Formula & Case & Theory & Remark & log10 of the rate constant in s⁻¹ for reaction from the adsorbed state at 25 °C & log10 of the rate constant in s⁻¹ for reaction from the adsorbed state at 250 °C & log10 of the rate constant in s⁻¹ for reaction from the adsorbed state at 600 °C \\
\hline
low-cristobalite SiO$_2$(101) carrying 4.9 single silanol (≡Si–OH) sites per nm² & etch step (*O)3Si(NH2) + H2O(g) → (*O)2Si(NH2)(OH) + *OH (H2O breaking the Si-O back bond), supercell cross-section 1.63 nm² & transition-state theory on HSE06-D3(BJ)//r2SCAN+rVV10 & r2SCAN+rVV10 missed its lab check on barriers & -18.4 & -5.3 & 1.8 \\